[DFT-r2SCAN] monoclinic Au2ZnSiSe2S2 [C2, #5], on the lattice of Ag2ZnSiSe2S2: direction-averaged n(0) = 2.782
[MACE-MPA-0 (machine-learned potential)] Rb6Cl2IBr3 [C2]: heat of formation = -1.89 eV per atom
[WC] tetragonal Li2BeGeSe4 [I-4, #82] (remark: doubtful: it includes the strain energy of another functional's geometry): heat of formation = -0.79 eV per atom
[OFR2] hexagonal ScSe [P6_3/mmc, #194]: DOS within ~0.2 eV of E_F = 0.618 states/eV per atom, average v_F = 3.913 10⁵ m/s
[r2SCAN+D3(BJ)] tetragonal KAgGa2S4 [I-42m, #121] (remark: doubtful: it includes the strain energy of another functional's geometry): heat of formation = -0.85 eV per atom
[DFT-PBEsol] rhombohedral CsYSTe [R3m, #160]: hole effective mass (harmonic mean over directions) = 0.387 m0, Voigt–Reuss–Hill shear modulus = 21.96 GPa, E_Hill = 54.98 GPa, stiffness matrix element C11 = 65.85 GPa, stiffness matrix element C12 = 19.08 GPa
[r2SCAN+SOC] orthorhombic InGaAl3Sb5 [Imm2, #44]: heat of formation = -0.24 eV per atom
[DFT-r2SCAN] TaTe4 [P4/mcc], +1.12% shear strain between [110] and [001] (remark: without LO-TO splitting): top zone-centre optical mode = 177 cm-1
[TM] monoclinic NbSO [Pm, #6] (remark: doubtful: it includes the strain energy of another functional's geometry): heat of formation = -1.74 eV per atom
[DFT-PBEsol] monoclinic HfVGe4 [C2/m, #12]: elastic-constant Debye temperature T_D = 407.3 K
[HSE06+D3(BJ)] rhombohedral ThOHF [R-3m, #166]: bulk modulus = 70 GPa
[OFR2] cubic ZrV4W [F-43m, #216]: V/N = 15.0 Å3/atom
[DD-RSH-CAM] trigonal ordered In0.5Al0.5P [P3m1, #156]: calculated energy gap = 2.21 eV; vs measured: In0.5Al0.5P (alloy, F-43m): smallest direct gap 2.61 eV (film, 6e+17 carriers per cm³, p-type cladding layer in laser structure, photoreflectance)
[DFT-HSE06] tetragonal TiPd2Zn [I4/mmm, #139]: V/N = 14.6 Å3/atom
[DFT-HSE06] trigonal RhPtNiAl3 [P3m1, #156]: calculated energy gap = 0.00 eV
[PET-OMat-S (machine-learned potential)] tetragonal MgTaAu2 [I4/mmm, #139]: frequency of the lowest Γ-point optical mode (negative values denote imaginary frequencies) = 72.91 cm-1
[HSE12s] cubic Sr2RuTlO6 [Fm-3m, #225] (remark: not the ground state): V/N = 13.5 Å3/atom
[DFT-HSE06] Ba2Ga3Si [Amm2]: DOS within ~0.4 eV of E_F = 0.454 states/eV per atom
[PET-OMat-S (machine-learned potential)] cubic Ru7Cu [Fm-3m, #225]: polycrystalline longitudinal sound velocity = 6.253 km/s, transverse elastic wave velocity in the polycrystal = 3.471 km/s, elastic-constant Debye temperature T_D = 481.5 K
[DFT-r2SCAN] rhombohedral ordered Mg0.6Zn0.4O [R-3m, #166], -0.8% biaxial strain in the (0001) plane: directionally averaged lattice thermal conductivity κ_L at 300 K = 11.95 W/(m K), κ_lat ⊥ c at 300 K = 13.99 W/(m K), lattice contribution to the c-axis thermal conductivity at 300 K = 7.862 W/(m K), mean κ_lat of the monoisotopic crystal at T = 300 K = 12.35 W/(m K)
[rMGGAC] tetragonal Ba4PBiO [I4mm, #107], +0.75% shear strain between [100] and [001]: calculated energy gap = 1.09 eV
[DFT-PBEsol] monoclinic Ba2PdPtH8 [C2/m, #12]: low-frequency dielectric constant = 12.2
[DFT-PBEsol] In2Al2SbAs3 [P-4m2], -1.5% uniaxial strain along [001] (remark: without LO-TO splitting): top zone-centre optical mode = 342 cm-1
[r2SCAN+D3(BJ)+SOC] CdI2-type VTe2, -4.5% biaxial strain in the (0001) plane, other dimensions held: calculated energy gap = 0.00 eV
[DFT-PBEsol] Ta3Fe3Ni3Al2Ga [Imm2]: V/N = 12.9 Å3/atom
[DFT-HSE06] tetragonal Ag2WTe4 [I-42m, #121]: electron effective mass = 0.61 m0
[DFT-r2SCAN] trigonal AlSiO3 [P-31m, #162]: V/N = 11.3 Å3/atom
[DFT-PBEsol] monoclinic Ga2Al4PNAs4 [Cm, #8]: frequency of the lowest Γ-point optical mode (negative values denote imaginary frequencies) = 73.37 cm-1
[MACE-MPA-0 (machine-learned potential)] orthorhombic Y2PdSn [Amm2, #38] (remark: without LO-TO splitting): top zone-centre optical mode = 161 cm-1
[DFT-PBEsol] tetragonal Y2PdRh [P4/mmm, #123]: stiffness matrix element C13 = 85.16 GPa, stiffness matrix element C33 = 156.4 GPa, stiffness matrix element C44 = 37.42 GPa, intraband plasma frequency ω_p (isotropic average) = 5.465 eV, intraband plasma frequency ω_p (E ∥ c) = 5.711 eV, (ρλ)_avg over directions = 10.91 10⁻¹⁶ Ω m²
[optPBE-vdW] rhombohedral Sb4Se3 [R-3m, #166], +2% uniaxial strain along [1-100]: V/N = 29.9 Å3/atom
[PBEsol on HSE06 bands + SOC] tetragonal YSc2InN4 [P4mm, #99]: one-third of the trace of the electron mobility tensor at 300 K = 213.4 cm² V⁻¹ s⁻¹, μ_e in the basal plane at 300 K = 319.9 cm² V⁻¹ s⁻¹, average electron mobility in the strained plane at 300 K = 319.9 cm² V⁻¹ s⁻¹, isotropically averaged hole mobility (T = 300 K) = 117.2 cm² V⁻¹ s⁻¹, μ_h,ab (300 K) = 170.2 cm² V⁻¹ s⁻¹, hole mobility at 300 K averaged over directions in the strained plane = 170.2 cm² V⁻¹ s⁻¹